DFT results

At the DFT (r2SCAN) level, orthorhombic CsPd<sub>2</sub>F<sub>5</sub> (space group Imma, No. 74) shows a rms displacement at 298 K (F, a) of 0.158 Å, a rms displacement at 298 K (F, b) of 0.139 Å and a rms displacement at 298 K (F, c) of 0.154 Å. At the r2SCAN+U level, monoclinic VOF (vanadium(III) oxyfluoride) (space group P2<sub>1</sub>, No. 4) shows a rms displacement at 298 K (F, a) of 0.090 Å, a rms displacement at 298 K (F, b) of 0.094 Å and a rms displacement at 298 K (F, c) of 0.078 Å. According to r2SCAN+U, CeH2CP2O6 (space group C2/m) has a rms displacement at 298 K (O, a) of 0.108 Å, a rms displacement at 298 K (O, b) of 0.102 Å and a rms displacement at 298 K (O, c) of 0.103 Å. At the r2SCAN+rVV10 level, tetragonal Mg<sub>2</sub>Cd<sub>3</sub>Se<sub>5</sub> (space group I-4m2, No. 119) shows a rms displacement at 298 K (Mg, c) of 0.131 Å, a rms displacement at 298 K (Mg, perpendicular to c) of 0.128 Å, a rms displacement at 298 K (Cd, c) of 0.143 Å, a rms displacement at 298 K (Cd, perpendicular to c) of 0.140 Å, a rms displacement at 298 K (Se, c) of 0.123 Å and a rms displacement at 298 K (Se, perpendicular to c) of 0.121 Å. At the DFT (r2SCAN) level, orthorhombic YNiSn (space group Pnma, No. 62) shows a rms displacement at 298 K (Y, a) of 0.080 Å, a rms displacement at 298 K (Y, b) of 0.089 Å, a rms displacement at 298 K (Y, c) of 0.087 Å, a rms displacement at 298 K (Ni, a) of 0.111 Å, a rms displacement at 298 K (Ni, b) of 0.085 Å and a rms displacement at 298 K (Ni, c) of 0.088 Å. At the r2SCAN+U level, orthorhombic Mg<sub>3</sub>VO<sub>4</sub> (space group Cmmm, No. 65) shows a rms displacement at 298 K (Mg, a) of 0.064 Å, a rms displacement at 298 K (Mg, b) of 0.064 Å, a rms displacement at 298 K (Mg, c) of 0.063 Å, a rms displacement at 298 K (V, a) of 0.053 Å, a rms displacement at 298 K (V, b) of 0.053 Å and a rms displacement at 298 K (V, c) of 0.058 Å. At the DFT (r2SCAN) level, trigonal CdZn<sub>3</sub>O<sub>4</sub> (space group P3m1, No. 156) shows a rms displacement at 298 K (Cd, c) of 0.122 Å, a rms displacement at 298 K (Cd, perpendicular to c) of 0.117 Å, a rms displacement at 298 K (Zn, c) of 0.100 Å, a rms displacement at 298 K (Zn, perpendicular to c) of 0.093 Å, a rms displacement at 298 K (O, c) of 0.102 Å and a rms displacement at 298 K (O, perpendicular to c) of 0.098 Å. According to r2SCAN+U, triclinic SrV<sub>2</sub>(P<sub>2</sub>O<sub>7</sub>)<sub>2</sub> (space group P-1, No. 2) has a rms displacement at 298 K (Sr, a) of 0.154 Å, a rms displacement at 298 K (Sr, b) of 0.093 Å, a rms displacement at 298 K (Sr, c) of 0.121 Å, a rms displacement at 298 K (V, a) of 0.067 Å, a rms displacement at 298 K (V, b) of 0.067 Å and a rms displacement at 298 K (V, c) of 0.069 Å. According to r2SCAN+rVV10, hexagonal Cs<sub>6</sub>CaS<sub>4</sub> (space group P6<sub>3</sub>mc, No. 186) has a rms displacement at 298 K (Cs, c) of 0.188 Å, a rms displacement at 298 K (Cs, perpendicular to c) of 0.170 Å, a rms displacement at 298 K (Ca, c) of 0.143 Å, a rms displacement at 298 K (Ca, perpendicular to c) of 0.129 Å, a rms displacement at 298 K (S, c) of 0.165 Å and a rms displacement at 298 K (S, perpendicular to c) of 0.152 Å. According to DFT (r2SCAN), Fe2P-type Pd<sub>2</sub>Ge has a rms displacement at 298 K (Pd, c) of 0.096 Å, a rms displacement at 298 K (Pd, perpendicular to c) of 0.099 Å, a rms displacement at 298 K (Ge, c) of 0.107 Å and a rms displacement at 298 K (Ge, perpendicular to c) of 0.083 Å. According to DFT (r2SCAN), double perovskite Sr<sub>2</sub>SmSbO<sub>6</sub> has a rms displacement at 298 K (Sr, a) of 0.086 Å, a rms displacement at 298 K (Sr, b) of 0.087 Å, a rms displacement at 298 K (Sr, c) of 0.087 Å, a rms displacement at 298 K (Sm, a) of 0.064 Å, a rms displacement at 298 K (Sm, b) of 0.063 Å and a rms displacement at 298 K (Sm, c) of 0.065 Å. At the r2SCAN+U level, tetragonal Mg<sub>6</sub>ZnCoO<sub>8</sub> (space group P4/mmm, No. 123) shows a rms displacement at 298 K (O, c) of 0.065 Å and a rms displacement at 298 K (O, perpendicular to c) of 0.065 Å.